Task: estimate the PBE0-D3(BJ)//ωB97X-D3(BJ) result for the gas-phase dissociative ionization e⁻ + Zr(NMe2) → Zr + NMe2⁺ + 2 e⁻ (remark: not checked against measurements; a ground state's spin is unsure; an atom's spin-orbit lowering may be too small; the ion is taken intact, though it has a lower isomer).
Answer: thermochemical threshold energy at 0 K 12.19 eV

Q: What does B2GP-PLYP-D3(BJ)//ωB97X-D3(BJ) give for the gas-phase dissociative ionization e⁻ + ReO3(NH2) → ReO2(NH2) + O⁺ + 2 e⁻ (remark: not checked against measurements)?
A: The thermochemical threshold energy at 0 K is 19.67 eV.

Task: estimate the ωB97M-V//ωB97X-D3(BJ) result for the SnH(PH3)⁺ + H + 2e⁻ channel in electron ionization of gaseous SnH2(PH3) (remark: not checked against measurements).
Answer: thermochemical threshold energy at 0 K 9.07 eV

Task: estimate the ωB97M-V//ωB97X-D3(BJ) result for the gas-phase dissociative electron attachment e⁻ + Rh(acac)(C2H4)2 → Rh(C2H4)2 + acac⁻ (acac: acetylacetonato) (remark: not checked against measurements).
Answer: thermochemical threshold energy at 0 K 0.91 eV

Q: What does CCSD(T)//ωB97X-D3(BJ) give for dissociative electron attachment to gas-phase ZrF(OH)2 yielding F⁻ and Zr(OH)2 (remark: not checked against measurements; a ground state's spin is unsure)?
A: The thermochemical threshold energy at 0 K is 3.67 eV.

Task: estimate the r2SCAN-D4//ωB97X-D3(BJ) result for the TaCl3(OAc)⁺ + Cl + 2e⁻ channel in electron ionization of gaseous TaCl4(OAc) (remark: not checked against measurements).
Answer: thermochemical threshold energy at 0 K 10.58 eV

Task: estimate the r2SCAN-D4//ωB97X-D3(BJ) result for the gas-phase ion-pair formation e⁻ + SeBr4 → SeBr3⁺ + Br⁻ + e⁻ (remark: not checked against measurements).
Answer: thermochemical threshold energy at 0 K 6.01 eV

Q: What does r2SCAN-D4//ωB97X-D3(BJ) give for the gas-phase dissociative electron attachment e⁻ + PhEt → C8H9⁻ (SMILES C[CH]c1ccccc1) + H (parent molecule: ethylbenzene) (remark: not checked against measurements)?
A: The thermochemical threshold energy at 0 K is 2.76 eV.

Task: estimate the r2SCAN-D4//ωB97X-D3(BJ) result for the V(SH)2⁺ + SH⁻ channel in the electron-impact ion-pair dissociation of gas-phase V(SH)3 (remark: not checked against measurements).
Answer: thermochemical threshold energy at 0 K 8.72 eV

Task: estimate the PBE0-D3(BJ)//ωB97X-D3(BJ) result for the gas-phase dissociative ionization e⁻ + BMeCl → BMe + Cl⁺ + 2 e⁻ (remark: not checked against measurements).
Answer: thermochemical threshold energy at 0 K 17.34 eV

Task: estimate the r2SCAN-D4//ωB97X-D3(BJ) result for the gas-phase dissociative electron attachment e⁻ + BCpCl2 → BCpCl⁻ + Cl (remark: not checked against measurements).
Answer: thermochemical threshold energy at 0 K 3.35 eV

Task: estimate the ωB97M-V//ωB97X-D3(BJ) result for the gas-phase dissociative electron attachment e⁻ + CBrI3 → CBrI2 + I⁻ (remark: not checked against measurements).
Answer: thermochemical threshold energy at 0 K -1.36 eV

Task: estimate the PBE0-D3(BJ)//ωB97X-D3(BJ) result for the gas-phase dissociative ionization e⁻ + BMe(OMe)2 → BMe(OMe) + OCH3⁺ (rearranged) + 2 e⁻ (remark: not checked against measurements).
Answer: thermochemical threshold energy at 0 K 12.84 eV

Task: estimate the ωB97M-V//ωB97X-D3(BJ) result for the gas-phase ion-pair formation e⁻ + TeMe → Te⁻ + CH3⁺ + e⁻ (remark: not checked against measurements).
Answer: thermochemical threshold energy at 0 K 10.10 eV

Task: estimate the ωB97M-V//ωB97X-D3(BJ) result for the gas-phase dissociative ionization e⁻ + GeMe2Br2 → GeMeBr2 + CH3⁺ + 2 e⁻ (remark: not checked against measurements).
Answer: thermochemical threshold energy at 0 K 13.03 eV

Task: estimate the ωB97M-V//ωB97X-D3(BJ) result for the gas-phase dissociative ionization e⁻ + RuCpCl(CO)2 → RuCpCl(CO)⁺ + CO + 2 e⁻ (remark: not checked against measurements).
Answer: thermochemical threshold energy at 0 K 9.31 eV